amorphous Ga-Zn oxide (Ga:Zn = 1:2), Ga atom (with a share of the trapped electrons; neighbours O at 1.88, 1.89 and 1.90 Å; nearest metal Ga at 2.56 Å; 1.6 Å from the defect) at an O vacancy (charge 0; the missing O was bonded to 2 Ga and 1 Zn; nearest metals Ga at 1.6 Å, Ga at 1.6 Å, Zn at 2.9 Å, Zn at 3.4 Å and Zn at 3.4 Å) by DFT-r2SCAN (remark: not checked against measurements; a learned potential made the glass; includes a lasting rearrangement of the glass; with the core hole its sign may differ) -> Ga 1s binding energy shift without final-state effects, relative to the Ga average in the defect-free film 0.27 eV, Ga 1s binding energy shift in the initial-state approximation, relative to the same atom without the defect -0.06 eV
reaction Ti(CH3)(Cp)* → Ti(CH3)* + (Cp)* on Si-terminated TiSi(210) (axes b < c < a) by harmonic transition-state theory on optB88-vdW//rev-vdW-DF2 (remark: the same calculation in rev-vdW-DF2 missed its lab check on barriers; the saddle has no imaginary mode on a rigid slab; DFT didn't follow the whole path) -> log10 of the forward rate coefficient in s⁻¹ at 200 °C -5.2, log10 of the forward rate coefficient in s⁻¹ at 300 °C -2.0, log10 of the forward rate coefficient in s⁻¹ at 400 °C 0.2, log10 of the reverse rate coefficient in s⁻¹ per surface site at 300 °C, for unit coverages of the reacting species 10.2
gaseous Al(NH2), name: amidoaluminium by ωB97M-V//ωB97X-D3(BJ) (remark: not checked against measurements) -> first adiabatic ionization energy 8.49 eV
W(CH3)4 adsorbed on the W (110) facet by optB88-vdW//rev-vdW-DF2 (remark: the same calculation in rev-vdW-DF2 missed its lab check) -> formation energy (reference species: W(s), CH4(g), H2(g)) 2.00 eV
isolated slab with 6 metal-atom layers built from bulk ferroelectric Pca21 Hf0.5Zr0.5O2 in the (011) orientation, c as the polar axis, Hf layers alternating with Zr layers, 37 Å² surface cell with 1 H⁺ bound to the negative side and 1 OH⁻ to the positive side by r²SCAN+rVV10 (remark: not checked against measurements) -> surface stress component parallel to the 5.25 Å lattice vector (positive = tensile) -0.22 N/m, surface stress component perpendicular to the 5.25 Å axis (positive in tension) 3.97 N/m, magnitude of the surface shear stress along the 5.25 Å cell edge 0.23 N/m
NbSi2 (P6222, no. 180), off-center O on the Si site by LAK + defect scattering theory (remark: not checked against measurements) -> orientationally averaged specific residual resistivity (dilute limit) 74.0 μΩ cm per at.%
HfN (Fm-3m), randomly placed Ti atoms on Hf sites, 2.9 per 100 lattice sites, or 6% of the Hf sites by r²SCAN on PBEsol geometries -> N(E_F) 0.29 states/(eV atom)
reaction Ir(acac)(CO)2* → Ir(CO)2* + acac* on Si-terminated IrSi(011) (axes b < a < c), acac: acetylacetonate by optB88-vdW//rev-vdW-DF2 (remark: this method puts whole depositions too far uphill) -> ΔE_r (each adsorbed species calculated separately) -1.20 eV
polar Pca2₁ phase of HfO2 with 18.8 cat.% Sn, zero stress, one Hf26Sn6O64 special quasirandom structure (SQS) by r²SCAN+rVV10 -> CN_eff(Sn) 6.4, mean bond length of tin atoms 2.109 Å, CN_eff(Hf) 6.7, mean bond length of hafnium atoms 2.130 Å, CN_eff(O) 3.4, mean bond length of oxygen atoms 2.126 Å
HfO2 + 6.25 at.% Ce (cation basis), orthorhombic Pbca, antipolar, on a (001) polar-phase template at -1% epitaxial strain, in its own energetically favored orientation, one Hf30Ce2O64 quasirandom configuration by DFT-PBEsol (remark: not checked against measurements) -> energy above the polar Pca2_1 film -17.1 meV per formula unit
TiN (Fm-3m, no. 225), (111)[-1-12] shear loading, all other σ_ij = 0 by DFT-r2SCAN (remark: past the first instability in r2SCAN) -> interatomic distance of the most elongated Ti-N neighbor pair at 17.5% applied shear strain 2.299 Å, interatomic distance of the most elongated Ti-N neighbor pair at 21% applied shear strain 2.345 Å, interatomic distance of the most elongated Ti-N neighbor pair at 24.5% applied shear strain 2.393 Å, interatomic distance of the most elongated Ti-N neighbor pair at 28% applied shear strain 2.445 Å
F/Si(100)-(2×1) with F-Si-Si-F dimers, etch step (*Si)2(*SiF)SiF + H2O(g) → (*Si)2(*SiF)Si(OH) + HF(g) (H2O replacing F), 1.18 nm² slab model by r²SCAN+rVV10 -> Si-O distance at the transition state (a bond that the reaction forms) 1.82 Å, F-H distance at the transition state (a bond that the reaction forms) 1.34 Å, oxygen–hydrogen separation in the transition state for the bond that breaks 1.08 Å, silicon–fluorine separation in the transition state for the bond that breaks 2.09 Å, lower bound on the wavenumber of the unstable (imaginary) mode at the TS 480 cm⁻¹